DFT results

Compound & Space group & System & Theory & Remark & Result \\
\hline
monoclinic In5P2As3 & C2, No. 5 & Si dopant on a P site (Si_P), on 1 of 6 sublattice sites & r²SCAN & - & cell parameter a 13.54 Å; cell parameter along the b axis 6.001 Å; lattice constant c 9.576 Å; average bond length at the dopant site (4 nearest neighbors) 2.568 Å; relative change in mean atomic volume 0.514 % \\
NiBiF5 & C2/c & - & HSE06 & not the ground state & cell parameter a 9.170 Å; cell parameter along the b axis 6.669 Å; lattice constant c 7.748 Å \\
V3S2 & - & sheet & r²SCAN & - & cell parameter a 3.090 Å; distance between the outermost atomic planes 4.897 Å \\
Gd3Cu3Sb4 & I-43d & Si substituting for Sb, 1 in 16 & PBEsol & - & cell parameter a 9.469 Å; average bond length at the dopant site (3 nearest neighbors) 2.457 Å; relative change in mean atomic volume -0.771 % \\
tetragonal GaZn2Pd4Mg & P4/mmm, No. 123 & - & r²SCAN & - & cell parameter a 4.073 Å; lattice constant c 6.969 Å \\
Ti4CSb2 & - & thin (001)-oriented layer, around 14 Å in thickness, indices relative to the ordered structure's axes & PBEsol & - & cell parameter a 4.106 Å; mean nearest-neighbour (NN) spacing 2.281 Å; distance between the outermost atomic planes 11.38 Å \\
triclinic Al2Ga6P7Sb & P1, No. 1 & In dopant on an Al site (In_Al) (next to 2 P and 2 Sb), on 1 of 4 sublattice sites & r²SCAN & - & cell parameter a 3.933 Å; cell parameter along the b axis 8.785 Å; lattice constant c 10.44 Å; average bond length at the dopant site (4 nearest neighbors) 2.597 Å; relative change in mean atomic volume 1.281 % \\
Ca2AgN & Cmcm & - & r²SCAN & - & cell parameter a 3.566 Å; cell parameter along the b axis 18.41 Å; lattice constant c 4.914 Å \\
Ag2W2O7 & P-1 & Pb substituting for Ag (site 1 of 2), 1 in 8 & r²SCAN & - & cell parameter a 6.005 Å; cell parameter along the b axis 7.077 Å; lattice constant c 7.768 Å; average bond length at the dopant site (3 nearest neighbors) 2.395 Å; relative change in mean atomic volume 0.988 % \\
hexagonal GaBaGe & P63/mmc, No. 194 & Si dopant on a Ge site (Si_Ge), 25% Si-doped & r²SCAN & - & cell parameter a 4.303 Å; lattice constant c 20.63 Å; average bond length at the dopant site (3 nearest neighbors) 2.485 Å; relative change in mean atomic volume -1.124 % \\
orthorhombic CuAu3Ba2 & Fmmm, No. 69 & - & r²SCAN & - & cell parameter a 8.642 Å; cell parameter along the b axis 9.379 Å; lattice constant c 16.31 Å \\
orthorhombic Al6CuPt & Pmmm, No. 47 & - & r²SCAN & - & cell parameter a 2.776 Å; cell parameter along the b axis 5.621 Å; lattice constant c 7.671 Å \\
trigonal SiSb4Te7 & P-3m1, No. 164 & In dopant on a Si site (In_Si), on 1 of 4 sublattice sites & r2SCAN+rVV10 & - & cell parameter a 4.261 Å; lattice constant c 24.05 Å; average bond length at the dopant site (6 nearest neighbors) 3.037 Å; relative change in mean atomic volume 0.325 % \\
ZrTi2AgN & P4/mmm & Hf substituting for Zr, 25% Hf & r²SCAN & - & cell parameter a 4.153 Å; lattice constant c 4.433 Å; average bond length at the dopant site (2 nearest neighbors) 2.193 Å; relative change in mean atomic volume -0.386 % \\
PtAu3 & P-6m2 & - & r²SCAN & - & cell parameter a 2.844 Å; lattice constant c 9.671 Å; density 19.27 g/cm³; mean nearest-neighbour (NN) spacing 2.844 Å; shortest interatomic contact 2.844 Å \\
NbMoB2 & Amm2 & V substituting for Nb, 1 in 7 & r²SCAN & - & cell parameter a 3.112 Å; cell parameter along the b axis 3.210 Å; lattice constant c 8.558 Å; average bond length at the dopant site (7 nearest neighbors) 2.340 Å; relative change in mean atomic volume -1.420 % \\